monoclinic Cu₂In₂TeS₃ (C2, #5) was studied in r²SCAN, where its average electronic dielectric constant equals 10.14.